DFT results

With BEEF-vdW, we obtain for DyCu2Ga2 (I4/mmm, no. 139) (in the DyCu2Si2 lattice) (remark: doubtful) an electronic density of states near the Fermi level (within about 0.2 eV) of 1.666 states/eV per atom.

With HSE06, we obtain for Hf3TiN2 (Amm2) (+0.5% biaxial strain in the (001) plane) an electronic density of states near the Fermi level (within about 0.2 eV) of 0.311 states/eV per atom.

Calculations on MnIrO$_{4}$ (P2/m, monoclinic) (+1% biaxial strain in the (100) plane) with mBEEF (remark: doubtful) yield an electronic density of states near the Fermi level (within about 0.2 eV) of 0.355 states/eV per atom, a spin polarization ratio near the Fermi energy of 59.66 % and a largest on-site spin moment of 3.042 μB.

Calculations on Mn$_{3}$Bi (Cmcm, orthorhombic) with r2SCAN yield an electronic density of states near the Fermi level (within about 0.2 eV) of 0.407 states/eV per atom, a spin polarization ratio near the Fermi energy of -4.10 % and a largest on-site spin moment of 4.203 μB.

With SCAN, we obtain for Hf$_{3}$IrAu$_{2}$Al$_{3}$ (P$\bar{6}$2m, hexagonal) (at 12 GPa) an electronic density of states near the Fermi level (within about 0.2 eV) of 0.414 states/eV per atom.

Calculations on hcp niobium with LDA (VWN) yield an electronic density of states near the Fermi level (within about 0.2 eV) of 1.411 states/eV per atom and a mean magnitude of the group velocity on the Fermi surface of 4.745 10⁵ m/s.

With optB88-vdW, we obtain for Ge7C (P-43m) an electronic density of states near the Fermi level (within about 0.2 eV) of 0.096 states/eV per atom.

Calculations on In$_{2}$CuVS$_{4}$ (Amm2, orthorhombic) with TASK yield an electronic density of states near the Fermi level (within about 0.2 eV) of 0.135 states/eV per atom, a spin polarization ratio near the Fermi energy of 78.81 % and a largest on-site spin moment of 2.138 μB.

With r2SCAN, we obtain for Y$_{3}$ScIn$_{4}$ (Im$\bar{3}$m, cubic) an electronic density of states near the Fermi level (within about 0.2 eV) of 0.494 states/eV per atom.

With r2SCAN, we obtain for HfNbCGe (P-3m1) (-1.2% biaxial strain in the (11-20) plane) an electronic density of states near the Fermi level (within about 0.2 eV) of 0.367 states/eV per atom, a total energy per atom referenced to zero strain of 4.502 meV/atom and a ⟨σ$_{∥}$⟩ (tension positive) of -3.987 GPa.

With mBEEF, we obtain for Cu2Te (Cmcm) (+1% biaxial strain in the (010) plane) an electronic density of states near the Fermi level (within about 0.2 eV) of 0.402 states/eV per atom.

Calculations on BaRu$_{2}$SnO$_{6}$ (P4/mmm, tetragonal) with r2SCAN yield an electronic density of states near the Fermi level (within about 0.2 eV) of 0.284 states/eV per atom, a spin polarization ratio near the Fermi energy of -43.46 % and a largest on-site spin moment of 1.474 μB.

Calculations on Nb2Co4Al3 (P-3m1) with HSEsol yield an electronic density of states near the Fermi level (within about 0.2 eV) of 0.288 states/eV per atom, a spin polarization ratio near the Fermi energy of 32.60 % and a largest on-site spin moment of 1.805 μB.

With PBEsol+SOC, we obtain for Sr$_{2}$CoPO$_{6}$ (Fm$\bar{3}$m, cubic) an electronic density of states near the Fermi level (within about 0.2 eV) of 0.385 states/eV per atom, a largest on-site spin moment of 2.808 μB and a largest single-atom μ$_{orb}$ (magnitude) of 0.131 μB.

Calculations on TiRuNiSi$_{3}$ (R3m, rhombohedral) with HSE06 yield an electronic density of states near the Fermi level (within about 0.2 eV) of 0.334 states/eV per atom.

Calculations on Fe$_{2}$Co$_{2}$Ga (R$\bar{3}$m, rhombohedral) with HSE03 yield an electronic density of states near the Fermi level (within about 0.2 eV) of 0.363 states/eV per atom, a spin polarization ratio near the Fermi energy of -40.68 % and a largest on-site spin moment of 3.048 μB.

With LDA+SOC, we obtain for SnC (tin carbide) (P$\bar{4}$m2, tetragonal) an electronic density of states near the Fermi level (within about 0.2 eV) of 0.356 states/eV per atom.

With r²SCAN+SOC, we obtain for HfTiZr$_{4}$In$_{4}$ (P4/m, tetragonal) an electronic density of states near the Fermi level (within about 0.2 eV) of 0.691 states/eV per atom, a largest on-site spin moment of 1.281 μB and a largest single-atom μ$_{orb}$ (magnitude) of 0.040 μB.

With PBEsol, we obtain for CuIr7 (Fm-3m) (-1% biaxial strain in the (001) plane) an electronic density of states near the Fermi level (within about 0.2 eV) of 1.308 states/eV per atom, a total energy per atom referenced to zero strain of 4.658 meV/atom and a ⟨σ$_{∥}$⟩ (tension positive) of -5.528 GPa.

With r2SCAN, we obtain for Cu$_{2}$S$_{3}$ (R$\bar{3}$m, rhombohedral) an electronic density of states near the Fermi level (within about 0.2 eV) of 0.580 states/eV per atom.

With LDA, we obtain for CN (P6$_{3}$mc, hexagonal) an electronic density of states near the Fermi level (within about 0.2 eV) of 0.419 states/eV per atom and a mean magnitude of the group velocity on the Fermi surface of 5.402 10⁵ m/s.

Calculations on L12 TiPt$_{3}$ (Pm$\bar{3}$m, cubic) (+1% uniaxial strain along [001]) with r2SCAN (remark: doubtful) yield an electronic density of states near the Fermi level (within about 0.2 eV) of 0.387 states/eV per atom.

Calculations on an atomically thin sheet of TaSSe with r²SCAN+rVV10 yield an electronic density of states near the Fermi level (within about 0.2 eV) of 0.786 states/eV per atom.

With PBEsol+SOC, we obtain for Au5GaP (P4/mmm) an electronic density of states near the Fermi level (within about 0.2 eV) of 0.350 states/eV per atom.